Calculated properties

formula	space group	system	method	remark	result
unimolecular decomposition of the free BH(OH)2 cation to H + B(OH)2⁺	-	-	ωB97M-V//ωB97X-D3(BJ)	not checked against measurements	ΔE of dissociation at 0 K 0.04 eV
Cl-covered Mo(110) at a coverage of 1.2 Cl atoms/nm², starting from the clean surface	-	surface unit cell of 0.84 nm²	r2SCAN+rVV10	from a provisional projection	pre-modification mean ICOHP of the Mo-Mo back bonds that survive, at surface Mo that becomes bonded to 1 added Cl -2.27 eV; mean ICOHP per intact Mo–Mo back bond in the modified surface, surface Mo carrying 1 added Cl -2.12 eV
a-SiC:H (42 at.% H, Si40C44H60)	-	one N2 molecule, at rest in the deepest energy well of a single cell, centered 2.46 Å from the closest atom of the undisturbed matrix, with a closest contact of 2.40 Å between N and H	r2SCAN+rVV10	the glass is a bond-switching model	QTAIM charge of the molecule -0.03 e; bond length r of the molecule 1.113 angstrom; maximum atomic displacement of the glass 0.13 angstrom; E_strain (glass) 0.02 eV
SiC (carborundum)	P63mc, hexagonal	substitutional Bi on the Si site at the (4,2) single Shockley stacking fault on the (0001) plane, 6H, Zhdanov sequence towards the Si face, q = +1	r2SCAN meta-GGA	-	bismuth Bader net charge at the nearest site to the fault plane 1.40 e; nearest-neighbour distance of Bi at the site closest to the fault plane 2.138 angstrom; Q_Bader(Bi), far from the fault 1.39 e; Bi nearest-neighbour distance far from the fault plane 2.14 angstrom
gaseous GaMe3(CO)	-	name: carbonyltrimethylgallium	ωB97M-V without VV10//ωB97X-D3(BJ)	not checked against measurements	α_iso (static, electronic) 12.3 Å^3
decomposition of surface-bound CF into carbon and F adatoms on Rh(211)	-	-	harmonic transition-state theory on rev-vdW-DF2	this method missed its lab check on barriers	log10 k_f(200 °C) in s⁻¹ 5.8; log10 k_f(300 °C) in s⁻¹ 7.1; log10 k_f(400 °C) in s⁻¹ 8.0; log10 of the backward rate constant in site⁻¹ s⁻¹ at 300 °C and unit coverages 1.2
gaseous SnCl3(acac)	-	acac: acetylacetonato	PBE0-D3(BJ)	-	r_min(Sn–Cl), centre to ligand 2.311 angstrom; largest Sn-Cl separation between central Sn and a ligand Cl 2.334 angstrom; r_min(Sn–O), centre to ligand 2.052 angstrom; largest Sn-O separation between central Sn and a ligand O 2.122 angstrom; partial charge on the central Sn from IAO population analysis 1.47 e; central-atom Sn charge from Bader charge analysis 2.27 e
In-Ga-Zn oxide (amorphous, 2:1:2 metal atomic ratio)	-	O atom (neighbours In at 2.07 Å (which has 5 O), In at 2.07 Å (4 O), In at 2.09 Å (6 O); 3.92 Å from the defect) at an O vacancy holding one H (charge 0; as H on metal; the missing O was bonded to 1 In, 1 Ga and 1 Zn; nearest metals Ga at 1.8 Å, Zn at 1.9 Å, In at 2.7 Å, Zn at 3.0 Å and Zn at 3.3 Å)	HSE06 on r2SCAN geometries	not checked against measurements; a learned potential made the glass; it may ionize in a larger cell; this form is never the stable one in HSE06	¹⁷O a_iso -62.1 MHz; ¹⁷O hyperfine principal value (smallest in magnitude) -51.9 MHz; principal value of A(¹⁷O) with the second-largest magnitude -52.3 MHz; ¹⁷O hyperfine tensor eigenvalue of greatest magnitude -82.0 MHz
beta-trisilicon tetranitride	-	C-on-Si substitution adjacent to a Ti-on-Si substitution, C1-symmetric defect with net charge +1	r2SCAN meta-GGA	-	⟨d(C–N)⟩ over 3 N neighbors of the defect C 1.379 angstrom; total spin moment m_spin 1 μ_B
bimolecular gas-phase exchange MoF6 + AlI3 → MoF5I + AlFI2	-	-	r2SCAN-D4//ωB97X-D3(BJ) (ωB97X-V for some structures)	not checked against measurements	singlet TS enthalpy at 298 K with respect to the isolated reactants (step 2 of 2) -4.7 kJ/mol
[MgCl(H2O)5]⁺ in aqueous solution	-	oct., spin mult. 1	ωB97M-V/SMD//B3LYP-D4 with no outer waters	-	highest occupied orbital eigenvalue ε_H -9.872 eV; LUMO energy (may be a diffuse state) 0.408 eV; continuum solvation energy -374.9 kJ/mol; dipole moment in the center-of-mass frame 14.96 D
Sn-substituted ZnO (P63mc, Zn-site dopant fraction 2.78%, dopant concentration 1.2×10²¹ cm⁻³)	-	neutral dopants in a periodic supercell, undoped r2SCAN lattice parameters, without SOC	HSE06 on r2SCAN geometries	not checked against measurements; the conduction band edge is ill-defined	shift of the lowest split CBM level upon doping -0.803 eV; Bloch spectral weight of the lowest-lying level of the split CB edge 69 %; energy of the second-lowest split conduction-band-edge level in the doped crystal relative to the undoped edge 1.023 eV; unfolded spectral weight of the second-lowest component of the split conduction band minimum 30 %
glassy InGaZnO4	-	Zn atom (bonded to 4 O; 3.71 Å from the defect) at interstitial H (charge -1; as a hydroxyl; nearest metals Zn at 2.3 Å, Ga at 2.4 Å, Zn at 2.6 Å, Ga at 2.7 Å and Zn at 2.7 Å)	r2SCAN meta-GGA	such values missed their lab check; a learned potential made the glass; the structure isn't a minimum in HSE06; it may ionize in a larger cell; metals trap two of the electrons, and in HSE06 such forms are almost never as stable as charge +1; includes a lasting rearrangement of the glass	⁶⁷Zn quadrupole coupling constant (C_Q) 20.4 MHz; electric-field-gradient (EFG) asymmetry η 0.84
clean W(110) surface	-	C atom (bonded to H and 2 C, and to 2 W of the surface; C-C 1.48 to 1.52 Å, C-surface W 2.29 to 2.49 Å) of intact adsorbed RuCp2, adsorbed at an areal density of 0.88/nm²	r2SCAN ΔSCF on r2SCAN+rVV10 geometries	its lab check passed, but had no case like this; partly dissociated, with a bond stretched by over 18%	binding energy of the C 1s photoemission line (zero at the Fermi level, calibrated using one measured line) 284.86 eV
Ir(111)-(2×2)-O (θ = 1/4, fcc sites)	-	C atom (bonded to 3 H and N; one of 3 alike) of intact adsorbed NMe3, adsorbed at an areal density of 0.98/nm²	r2SCAN+rVV10	-	length of the shortest carbon–hydrogen bond 1.09 angstrom; largest bonded C–H distance 1.10 angstrom; C–N bond length 1.49 angstrom; Δz above the uppermost heavy atom of the adsorbate-free surface 1.8 angstrom
Langmuir–Hinshelwood step Ti(CH3CH(CH2)CH3)F3(ad) + H(ad) → TiF3(ad) + CH3CH(CH3)CH3(ad) on Al3Ti(110) with Al termination	-	-	r2SCAN+rVV10//rev-vdW-DF2	the same calculation in rev-vdW-DF2 missed its lab check	E_act vs. separately adsorbed reactants 0.77 eV
gas-phase dissociative ionization e⁻ + SiMe(NCO) → Si(NCO) + CH3⁺ + 2 e⁻	-	-	r2SCAN-D4//ωB97X-D3(BJ)	not checked against measurements	E_th (thermochemical, 0 K) 13.02 eV
rutile TiO2 with 4 Ge for Ti in 8 formula units	-	one quasi-random cell, stress-free, space group Cm, the ideal rutile cell's axes a ≤ b	DFT-LDA	not checked against measurements; undoped rutile TiO2 comes out much too soft; includes local shifts around the defects	polar displacement parallel to a averaged over titanium sites 0.027 angstrom; avg. Ti polar shift ∥ b 0.027 angstrom; polar displacement parallel to c averaged over titanium sites 0.002 angstrom
Mo(O2CH)⁺ + O2CH⁻ channel in the electron-impact ion-pair dissociation of gas-phase Mo(O2CH)2	-	-	ωB97M-V//ωB97X-D3(BJ)	not checked against measurements	E_th (thermochemical, 0 K) 8.71 eV
polar orthorhombic (Pca21) Hf0.5Zr0.5O2 with La on 6.25% of the cation sites and compensating vacancies on 1.56% of the O sites	-	clamped to the polar phase's (001) plane at +1% biaxial strain, in its own lowest orientation, one quasi-random Hf15Zr15La2O63 cell	GGA-PBEsol	not checked against measurements	shortest lattice parameter of the pseudocubic cell 5.038 angstrom; intermediate pseudocubic lattice constant 5.111 angstrom; longest pseudocubic lattice constant 5.324 angstrom
amorphous Ga-Zn mixed oxide with a molar Ga-to-Zn ratio of 2:1	-	O atom (bonded to 2 Ga and 1 Zn; 2.82 Å from the defect) at an O vacancy holding one H (charge -1; as H on metal; the missing O was bonded to 3 Ga; nearest metals Ga at 1.8 Å, Ga at 2.4 Å, Ga at 2.5 Å, Ga at 2.6 Å and Zn at 3.0 Å)	LAK on r2SCAN geometries	such values missed their lab check; a learned potential made the glass; metals trap two of the electrons, and in HSE06 such forms are almost never as stable as charge +1; the sign means little, as η is near 1	oxygen-17 quadrupolar coupling C_Q 4.12 MHz
Σ3 (110) twist grain boundary in CsCl-type RuAl	-	-	LAK + Landauer transport	the same calculation in r2SCAN missed its lab check on pure metals' clean boundaries	resistance-area product 1.09 fΩ m²; mean electron reflection probability 59.7 %; areal Landauer conductance 0.5477 ×10¹⁵ S/m²
amorphous Al2O3 film surface with an areal OH density of 7.2/nm²	-	reaction Mo(C6H6)2 → Mo(C6H6)* + C6H6 at a full inhibitor layer of acetic acid (bound by AcOH + OH* → C2H3O2* + H2O; 5.4 per nm²), 1.11 nm² surface unit cell	r2SCAN+rVV10	not checked against measurements; a structure isn't fully relaxed; from a constrained structure, not a true saddle; one patch of a glass that a learned potential made; the reference layer relaxed to a lower form; the slab has a lower form; the true top may be higher	transition-state energy referenced to the reactants at infinite separation 3.35 eV; E_TS(inhibited) − E_TS(uninhibited), each at its best site 2.44 eV
the reaction CH3CH(CH3)NCH2* → CH3CH(CH3)NCH* + H* on Ni(111)	-	-	harmonic transition-state theory on rev-vdW-DF2	this method missed its lab check on barriers	log10 k_f(200 °C) in s⁻¹ 11.8; log10 k_f(300 °C) in s⁻¹ 12.0; log10 k_f(400 °C) in s⁻¹ 12.2; log10 of the backward rate constant in site⁻¹ s⁻¹ at 300 °C and unit coverages 7.0; common logarithm of the reaction probability per molecule striking the surface from the gas at 300 °C 0.0
zinc blende Al0.75Sc0.25N with In on 16.7% of the cation sites	-	stress-free, one quasi-random Al28Sc12In8N48 cell	r2SCAN+rVV10	-	effective number of nearest neighbors of N 3.8; average length of bonds to N 1.969 angstrom
substrate-free HfO2 film with a thickness of 2 cation layers, cut parallel to the (111) plane of the polar Pca21 crystal	-	polar axis ∥ c, bare, relaxed in-plane cell, as-cut areas, +/− faces defined by as-cut P	LDA on r2SCAN+rVV10 geometries	not checked against measurements	parent-crystal ΔE vs. bulk monoclinic (P21/c) 48.6 meV per cation
fluorinated In2O3(111) surface of the bixbyite phase at a F coverage of 3.4 nm⁻²	-	reaction In(Me2amd)2* + F* + H(Me2amd)(g) → In(Me2amd)3* + HF(g) (Me2amd = N,N'-dimethylacetamidinate) at a top In atom (originally bonded to 3 O and 3 F), surface unit cell of 1.78 nm²	ωB97M-V//r2SCAN+rVV10	not checked against measurements; a state may be metastable	energy change on ligand uptake 1.83 eV
reaction Ti(N(CH3)2)2(NH)Cl2* → Ti(N(CH3)2)2Cl2* + NH* on N/Ti-terminated TiN(100)	-	-	RPBE//rev-vdW-DF2	this method puts whole depositions too far uphill	energy change of the surface reaction, each species adsorbed on its own 0.89 eV
W_4 on α-cristobalite SiO2(101) with 4.9 Cl/nm²	-	before reaction with the surface	r2SCAN+rVV10	this method missed its lab check; may include a change of the surface itself; rests on an intact structure that is metastable against reacting with the surface	energy of the heaped or upright form less the flat-lying form -1.18 eV
gas-phase reaction SiF3(NH2) → SiF3 + NH2	-	-	a collision-limit estimate on r2SCAN-D4//PBE0-D3(BJ)	not checked against measurements	upper-limit estimate of log10(k_∞ / s⁻¹) at T = 200 °C -33.8; upper-limit estimate of log10(k_∞ / s⁻¹) at T = 300 °C -24.8; upper-limit estimate of log10(k_∞ / s⁻¹) at T = 400 °C -18.5
one In atom on free-standing monolayer 1H-MoS2 with one S vacancy in the upper face, at 4% biaxial tension	-	where it lands from above, in a periodic sheet of 80 atoms	r2SCAN+rVV10	-	HOMO energy relative to the vacuum level on the atom's side -5.70 eV; E_LUMO vs. vacuum level on the side with the atom -4.92 eV
wurtzite GaN	P63mc	interstitial Pt, in its lowest form at each charge	HSE06 hybrid DFT	not checked against measurements	defect relaxation volume in charge state +1 at E_F = E_VBM 23.1 Å^3; defect relaxation volume in charge state +1 at E_F = E_CBM 29.2 Å^3; biaxial strain coefficient of the formation energy ((001) plane, tensile strain positive) in charge state +1, Fermi energy at the valence-band maximum -466 meV/%; lowest slope of formation energy vs. tensile strain among defect orientations, uniaxial stress along [100], charge +1, Fermi level at the valence band maximum -184 meV/%; max. dE_f/dε over orientations (uniaxial stress ∥ [100], tensile ε > 0, q = +1, E_F = E_VBM) -115 meV/%